Crystal; Space group; Functional; Volume [Å³/atom]
orthorhombic Ag₂BeGeSe₄; Ama2; MACE-MPA-0 (machine-learned potential); 24.2
tetragonal Ga₂PAs; P4̄m2; CHGNet 0.3.0 (machine-learned potential); 22.1